Within DFT-r2SCAN, substitutional H on an O site (H_O) in low-density amorphous InGaZnO<sub>4</sub> (5.53 g/cm³) (total charge 0, r(H–Zn) = 1.61 Å, r(H–In) = 2.13 Å, r(H···O) = 2.50 Å to the nearest O) (remark: a learned potential made the glass) is found to have a Bader charge of H of -0.45 e.
Within PBE0-D3(BJ)//ωB97X-D3(BJ), electron-impact ion-pair formation of Ti⁺ and S⁻ from gas-phase TiS (remark: not checked against measurements) is found to have a thermochemical threshold energy at 0 K of 9.25 eV.
A surface O atom (bonded to 2 Hf, and to C of the adsorbate; level with the adsorbate-free surface's top heavy atom) beside intact adsorbed hexafluoroacetylacetone (enol) on bare, unpassivated (-111) surface of the monoclinic polymorph of HfO<sub>2</sub> (surface coverage 0.76 nm⁻²) was studied in r²SCAN+rVV10 (remark: at best metastable, as a reacted form is lower), where its shortest bond length O-Hf equals 2.13 Å, its longest bond length O-Hf equals 2.22 Å and its bond length O-C (to the adsorbate) equals 1.37 Å.
The reaction Si-CH3 + HCl → Si-Cl + CH4 of one molecule with one Si-CH3 bond in amorphous organosilicate dielectric (SiCOH) averaging 0.67 methyl groups per silicon atom (simulated as Si<sub>27</sub>C<sub>18</sub>O<sub>45</sub>H<sub>54</sub>) (scissile bond of 1.85 Å chosen to give a low-energy product, attacked Si center bearing 3 O and 1 C, departing C bearing 3 H and 1 Si, angled 111°, 111° and 111° from that bond) was studied in transition-state theory on r²SCAN+rVV10 (remark: not checked against measurements; the glass is a bond-switching model; no tunnelling or back reaction), where its log10 of the prefactor in s⁻¹ (including the zero-point term, 25 °C) equals 12.2, its log10 of the rate constant in s⁻¹ (once the molecule is beside the bond, 400 °C) equals -2.6, its log10 of the rate per bond in s⁻¹ (in equilibrium with the gas at 1 bar, 400 °C) equals -7.7, its log10 of the prefactor in s⁻¹ (including the zero-point term, 400 °C) equals 12.3, its log10 of the rate constant in s⁻¹ (once the molecule is beside the bond, 900 °C) equals 3.7 and its log10 of the rate per bond in s⁻¹ (in equilibrium with the gas at 1 bar, 900 °C) equals -1.9.
Within HSE06 on r²SCAN geometries, the Fd-3m germanium host with phosphorus impurities at 3.12% occupancy of the Ge site (1.4×10²¹ cm⁻³) (periodically doped with neutral impurities, r2SCAN cell parameters from before doping, excluding SOC, CB edge read at the L point) (remark: not checked against measurements) is found to have an energy of the conduction valley at Γ relative to the band edge (undoped host) of -0.047 eV, a change on doping in the energy of the conduction valley at Γ relative to the band edge of -0.125 eV, an energy of the conduction valley at 0.81 of the way from Γ to X relative to the band edge (undoped host) of 0.323 eV and a change on doping in the energy of the conduction valley at 0.81 of the way from Γ to X relative to the band edge of 0.034 eV.
Within PBE0-D3(BJ)//ωB97X-D3(BJ), the loss of Br⁻ from SnF<sub>2</sub>Br<sub>2</sub> on gas-phase electron attachment to leave neutral SnF<sub>2</sub>Br (remark: not checked against measurements) is found to have a thermochemical threshold energy at 0 K of -0.28 eV.
the aqueous conversion of [Zr(NO3)(OH)3(H2O)2] (distorted octahedral, singlet, ligand bound by 1 O) to [Zr(NO3)(OH)3(H2O)3] (capped octahedral, singlet, ligand bound by 1 O) (balanced by liquid water; ligand, in any protonation state: nitrate) was studied in r²SCAN-D4/SMD//B3LYP-D4 with no outer waters (remark: not checked against measurements), where its standard Gibbs energy change at 25 °C equals 22.0 kJ/mol.
Within r²SCAN with semicore states, an O atom (bonded to 2 In and 2 Zn at 1.97 to 2.09 Å) in non-crystalline In-Zn oxide of metal composition In:Zn = 1:1 (defect-free, melt-quenched sample 2) (remark: such values missed their lab check; a learned potential made the glass) is found to have a quadrupole coupling C_Q of ¹⁷O of -1.23 MHz.
wurtzite ZnO with Be on 8.33% of the cation sites ((0001) film at -3% biaxial strain, one quasi-random Zn44Be4O48 cell) was studied in r²SCAN+rVV10, where its effective coordination number of Zn equals 4.0, its mean bond length of Zn equals 1.946 Å, its effective coordination number of Be equals 4.0, its mean bond length of Be equals 1.667 Å, its effective coordination number of O equals 3.8 and its mean bond length of O equals 1.902 Å.
a 5-atom aluminum cluster adsorbed on the hydrogen-passivated 4H-SiC(0001) surface (one H per outermost Si) (non-reacted adsorption configuration) was studied in r²SCAN+rVV10 (remark: this method missed its lab check; a larger cell may hold a lower, longer shape; rests on an intact structure that is metastable against reacting with the surface), where its energy of the heaped or upright form less the flat-lying form equals -0.02 eV.
Within ωB97M-V/C-PCM//B3LYP-D4 with no outer waters, [WO<sub>2</sub>(HPO<sub>4</sub>)(OH)<sub>2</sub>(H<sub>2</sub>O)]²⁻(aq) + H<sub>3</sub>PO<sub>4</sub>(aq) ⇌ [WO<sub>2</sub>(HPO<sub>4</sub>)(H<sub>2</sub>PO<sub>4</sub>)(OH)(H<sub>2</sub>O)]²⁻(aq) + H<sub>2</sub>O (ligand, in any protonation state: phosphate) (remark: not checked against measurements, and ωB97M-V/SMD's mean absolute error on binding constants is 8.1 log units) is found to have a log10 of the equilibrium constant at 25 °C of 10.7.
Within r²SCAN+rVV10, a single Rh adatom at a B step (with a triangular microfacet), with In in every second site of its edge, of Rh(111) (remark: the adatom is metastable, as it's lower once it enters or rearranges the surface; the slab's magnetism may be an artefact; the added element's arrangement is assumed) is found to have an energy at the step's foot relative to the terrace of -0.877 eV.
the aqueous cleavage of the Si-C bond of Si(OH)3-CH2SiH3 (a cluster model of SiC or SiCO) by OH⁻ with N(CH3)4⁺ (associative mechanism, 3 additional explicit waters, preformed etchant complex at 1 mol/L) was studied in ωB97M-V/C-PCM//B3LYP-D4 (remark: this method missed its lab check; the change with temperature is unreliable), where its log10 of the Eyring rate per bond in s⁻¹ (80 °C, 1 mol/L of preassociated etchant) equals -2.3.
the bond scission of adsorbed Mo(PF<sub>3</sub>)<sub>5</sub> that gives Mo(PF<sub>3</sub>)<sub>4</sub>* and PF<sub>3</sub>* on Si-terminated MoSi<sub>2</sub>(112) with the tetragonal crystal structure was studied in optB88-vdW//rev-vdW-DF2 (remark: this method puts whole depositions too far uphill; the surface itself rearranges), where its reaction energy (each species adsorbed separately) equals 0.20 eV.
An O atom (bonded to 3 In and 1 Zn; to 2 In and 2 Zn without the defect; 3.59 Å from the defect) at an O vacancy (charge +2; the missing O was bonded to 3 In and 1 Zn; nearest metals In at 2.1 Å, In at 2.2 Å, Zn at 2.4 Å, In at 2.8 Å and Zn at 3.5 Å) in amorphous multicomponent oxide with In, Ga and Zn cations in a mole ratio of 1:1:2 was studied in DFT-r2SCAN (remark: not checked against measurements; a learned potential made the glass; includes a lasting rearrangement of the glass; without the cell's charged background, about 0.2 eV higher per unit of positive charge; with the core hole its sign may differ), where its initial-state O 1s binding-energy shift (relative to its element's mean in the defect-free film) equals -0.17 eV and its initial-state O 1s binding-energy shift (relative to the same atom without the defect) equals -0.14 eV.
Within PBEsol on HSE06 geometries, a N substitutional on O in alpha-quartz silica (P3<sub>2</sub>21) (charge +1, spin 1, about C1 symmetry, nucleus: Si with 3 O at 1.58 to 1.59 Å and 1 N at 1.81 Å, 1.81 Å from the atom with the most spin) (remark: HSE06, which gave the structure, may spread the hole too far; the isotropic part lacks core polarization) is found to have an isotropic ²⁹Si hyperfine coupling a of 20.3 MHz and an axial ²⁹Si hyperfine coupling b (A∥ = a + 2b) of -0.41 MHz.
Within r²SCAN+rVV10, ZnEt2 adsorbed on Ge(100)-(2×1), with one H on each dimer atom (associative (non-dissociative) adsorption at 0.78 nm⁻²) (remark: not checked against measurements; at best metastable, as a reacted form is lower in r2SCAN+rVV10) is found to have an adsorption energy (negative if bound) of -0.58 eV.
An O atom (bonded to 1 Ga and 2 Zn; 2.82 Å from the defect) at an O vacancy holding two H (charge 0; as two H on metals; the missing O was bonded to 2 In, 1 Ga and 1 Zn; nearest metals In at 2.1 Å, In at 2.1 Å, Ga at 2.3 Å, Zn at 2.8 Å and Ga at 3.3 Å) in amorphous multicomponent oxide with In, Ga and Zn cations in a mole ratio of 3:1:2 was studied in HSE06 on r²SCAN geometries (remark: such values missed their lab check; a learned potential made the glass; includes a lasting rearrangement of the glass), where its quadrupole coupling C_Q of ¹⁷O equals -3.30 MHz.
Be and Sn co-doped wurtzite AlN (16.7% and 16.7% of cation sites, respectively) (no applied stress, one SQS realization with cell contents Al<sub>32</sub>Be<sub>8</sub>Sn<sub>8</sub>N<sub>48</sub>) was studied in r²SCAN+rVV10, where its static permittivity perpendicular to c (at fixed strain) equals 9.42 and its static permittivity along c (at fixed strain) equals 11.05.
Within PBE0-D3(BJ), the gas-phase reaction CoCl2 + SiH4 → CoHCl + SiH3Cl (remark: not checked against measurements; the saddle lies below the separated products; oxidative addition wasn't searched) is found to have an activation enthalpy at 298 K (one step, from separated reactants) of 63.3 kJ/mol and an activation entropy at 298 K and 1 bar (one step, from separated reactants) of -112 J/(mol K).
the surface step RuOF<sub>4</sub>* + Al* → RuOF<sub>3</sub>* + AlF* on the (0001) face of ruthenium was studied in r²SCAN+rVV10//rev-vdW-DF2 (remark: this method puts whole depositions too far uphill), where its reaction energy (each species adsorbed separately) equals -2.05 eV.
Within RPBE, a Ga dangling bond with two As and one O back-bond near the Al<sub>2</sub>O<sub>3</sub>/Ga-terminated GaAs(001) interface (0.8 Å into the GaAs from interface 1, the upper cation-terminated (001) face of GaAs against Al2O3, total charge 0, reaction: Ga-H + HF → Ga-F + H2) (remark: one path at one site in one model; the start is hardly a minimum; the products have a lower arrangement; not checked against measurements) is found to have a reaction energy (final less initial state) of -1.22 eV.
Within ωB97M-V//ωB97X-D3(BJ), the addition MoO<sub>2</sub>Br<sub>2</sub>(g) + HCl(g) → MoO(OH)Br<sub>2</sub>Cl(g) (remark: not checked against measurements) is found to have a reaction enthalpy at 298 K of 11.5 kJ/mol, a Gibbs energy of reaction at 100 °C and 1 bar of 61.4 kJ/mol, a Gibbs energy of reaction at 200 °C and 1 bar of 74.9 kJ/mol, a Gibbs energy of reaction at 300 °C and 1 bar of 88.3 kJ/mol and a Gibbs energy of reaction at 400 °C and 1 bar of 101.6 kJ/mol.
Within r²SCAN-D4//ωB97X-D3(BJ), the polar dissociation of an isolated LaCl<sub>3</sub>(NH<sub>3</sub>) molecule to LaCl<sub>2</sub>(NH<sub>3</sub>)⁺ and Cl⁻ by electron impact (remark: not checked against measurements) is found to have a thermochemical threshold energy at 0 K of 7.13 eV.
Within binary-encounter-Bethe (BEB) theory on Hartree-Fock orbitals with an ωB97M-V threshold, gaseous HNsBu2 (name: di-sec-butylamine) (remark: not checked against measurements) is found to have an electron energy at the peak of the ionization cross section of 76 eV.
Within DFT-r2SCAN, the (011) twin boundary in MnP-type NiSi with interstitial boron (3.01 solute atoms/nm²) is found to have a shortest B-Ni distance of 1.95 Å, a shortest B-Si distance of 1.97 Å, a Bader charge of the B solute of -1.13 e and an expansion normal to the boundary, relative to the clean one of 0.33 Å.
Within LAK on r²SCAN geometries, a Ga atom (bonded to 5 O; 2.38 Å from the defect) at interstitial H (charge -1; as a hydroxyl; nearest metals Ga at 2.4 Å, Zn at 2.6 Å, Zn at 2.6 Å, In at 2.8 Å and Ga at 2.9 Å) in amorphous multicomponent oxide with In, Ga and Zn cations in a mole ratio of 2:2:1 (remark: such values missed their lab check; a learned potential made the glass; it may ionize in a larger cell; metals trap two of the electrons, and in HSE06 such forms are almost never as stable as charge +1) is found to have a quadrupole coupling C_Q of ⁷¹Ga of 17.2 MHz.
Within unimolecular rate theory on PBE0-D3(BJ), gaseous Hdmpd (10 Pa in 100 Pa of N2, Hdmpd: 2,4-dimethyl-1,3-pentadiene, dmpd: 2,4-dimethylpentadienyl) (remark: the same calculation in ωB97M-V missed its lab check on main-group rates; faster routes may be missing) is found to have a log10 of an upper bound on the total one-step unimolecular decomposition rate in s⁻¹ (100 °C) of -29.4, a log10 of an upper bound on the total one-step unimolecular decomposition rate in s⁻¹ (200 °C) of -19.1, a log10 of an upper bound on the total one-step unimolecular decomposition rate in s⁻¹ (300 °C) of -12.4, a log10 of an upper bound on the total one-step unimolecular decomposition rate in s⁻¹ (400 °C) of -7.6 and a temperature at which an upper bound on the total one-step unimolecular decomposition rate reaches 0.01 s⁻¹ of 575 °C.
Cl bound to the Al vacancy in trinickel aluminide (Pm-3m) (Cl coordinated by 12 Ni) was studied in PBEsol on rescaled r²SCAN geometries (remark: not checked against measurements; run without spin, though r2SCAN would give the crystal moments; the small cell strains the interstitial, raising its energy), where its binding energy of interstitial Cl to the vacancy (positive if they attract, without zero-point energy) equals 3.72 eV and its binding energy of interstitial Cl to the vacancy (positive if they attract, with zero-point energy from r2SCAN) equals 3.77 eV.
Within rev-vdW-DF2//r²SCAN+rVV10, the reaction Y(NMe2)2* + F* + Ga(NMe2)3(g) → Y(NMe2)3* + GaF(NMe2)2(g) at a top Y atom (originally bonded to 8 F) on (010) YF<sub>3</sub> (A = 1.66 nm² per surface cell) (remark: not checked against measurements; a state may be metastable) is found to have a reaction energy of the ligand's uptake of 2.60 eV.
Within r²SCAN with semicore states, an O atom (bonded to 2 In, 1 Ga and 1 Zn at 1.87 to 2.27 Å) in amorphous multicomponent oxide with In, Ga and Zn cations in a mole ratio of 3:2:1 (defect-free, melt-quenched sample 2) (remark: such values missed their lab check; a learned potential made the glass) is found to have a quadrupole coupling C_Q of ¹⁷O of -1.57 MHz.
the third transition state in the aqueous cleavage of the Ti-N bond of Ti(OH)3-NH2 (a cluster model of the oxidised surface of a nitride of Ti) by H2O2 (keeping its O-O bond) (3 further explicit waters, etchant at 1 mol/L, a path on which the metal first binds the new group; at this point: Ti-O forms and H transfer) was studied in ωB97M-V/SMD//B3LYP-D4, where its Ti-N Wiberg bond order (bond to the leaving group) equals 0.35, its intrinsic atomic orbital charge on the central Ti equals 1.49 e, its intrinsic atomic orbital charge on the leaving N equals -0.77 e and its Ti-O Wiberg bond order (forming bond) equals 0.49.